{"compound": "BrHSr", "space_group": "#129", "method": "AMSET (on r2SCAN's bands)", "electron mobility in the photodiode [cm²/(V s)]": 19.4, "hole mobility in the photodiode [cm²/(V s)]": 8.8}
{"compound": "CaC2-type BaO2", "method": "AMSET (on r2SCAN's bands)", "electron mobility in the photodiode [cm²/(V s)]": 19.4, "hole mobility in the photodiode [cm²/(V s)]": 1.4}
{"compound": "Ag2ZnGeTe4", "space_group": "I-4", "method": "AMSET (on HSE06's bands)", "electron mobility in the photodiode [cm²/(V s)]": 1848.3, "hole mobility in the photodiode [cm²/(V s)]": 237.4}
{"compound": "Hf5K4O12", "space_group": "#164", "method": "AMSET (on r2SCAN's bands)", "electron mobility in the photodiode [cm²/(V s)]": 11.4, "hole mobility in the photodiode [cm²/(V s)]": 5.1}
{"compound": "BeP4Si2Zn", "space_group": "#121", "system": "wavelength: 940, thickness: 600, diameter: 5, bias: 1.2, gap: HSE06, bands: hse06", "method": "AMSET (on HSE06's bands)", "electron mobility in the photodiode [cm²/(V s)]": 539.1, "hole mobility in the photodiode [cm²/(V s)]": 582.9}
{"compound": "BaMgO3Sr", "space_group": "#15", "system": "wavelength: 213, thickness: 1200, diameter: 40, bias: 3, gap: HSE06, bands: semilocal", "method": "AMSET (on r2SCAN's bands)", "electron mobility in the photodiode [cm²/(V s)]": 37.7, "hole mobility in the photodiode [cm²/(V s)]": 2.1}
{"compound": "Ba4BiOSb", "space_group": "#107", "method": "AMSET (on HSE06's bands)", "electron mobility in the photodiode [cm²/(V s)]": 87.9, "hole mobility in the photodiode [cm²/(V s)]": 81.7}
{"compound": "Cu2Se4W", "space_group": "#121", "method": "AMSET (on HSE06's bands)", "electron mobility in the photodiode [cm²/(V s)]": 47.6, "hole mobility in the photodiode [cm²/(V s)]": 194.8}
{"compound": "BeCa2N2", "space_group": "#139", "system": "wavelength: 450, thickness: 1000, diameter: 30, bias: 2, gap: HSE06, bands: semilocal", "method": "AMSET (on r2SCAN's bands)", "electron mobility in the photodiode [cm²/(V s)]": 137.7, "hole mobility in the photodiode [cm²/(V s)]": 24.2}
{"compound": "Ga2N4Sr3", "space_group": "#52", "system": "wavelength: 405, thickness: 2000, diameter: 50, bias: 3, gap: HSE06, bands: semilocal", "method": "AMSET (on r2SCAN's bands)", "electron mobility in the photodiode [cm²/(V s)]": 69.6, "hole mobility in the photodiode [cm²/(V s)]": 1.4}
{"compound": "BaO3Si", "space_group": "#15", "method": "AMSET (on r2SCAN's bands)", "electron mobility in the photodiode [cm²/(V s)]": 20.9, "hole mobility in the photodiode [cm²/(V s)]": 0.5}
{"compound": "Br3CsSr", "space_group": "#62", "method": "AMSET (on r2SCAN's bands)", "electron mobility in the photodiode [cm²/(V s)]": 11.8, "hole mobility in the photodiode [cm²/(V s)]": 0.1}
{"compound": "kesterite Ag2SnTe4Zn", "method": "AMSET (on r2SCAN's bands)", "electron mobility in the photodiode [cm²/(V s)]": 3113.7, "hole mobility in the photodiode [cm²/(V s)]": 187.7}
{"compound": "chalcopyrite As2GeZn", "method": "AMSET (on HSE06's bands)", "electron mobility in the photodiode [cm²/(V s)]": 10317.6, "hole mobility in the photodiode [cm²/(V s)]": 685.9}
{"compound": "PbBrCl", "space_group": "Pnma", "method": "AMSET (on r2SCAN's bands)", "electron mobility in the photodiode [cm²/(V s)]": 1.5, "hole mobility in the photodiode [cm²/(V s)]": 1.7}
{"compound": "Al2Ba3P4", "space_group": "#15", "system": "wavelength: 355, thickness: 2000, diameter: 50, bias: 3, gap: HSE06, bands: semilocal", "method": "AMSET (on r2SCAN's bands)", "electron mobility in the photodiode [cm²/(V s)]": 11.8, "hole mobility in the photodiode [cm²/(V s)]": 29.2}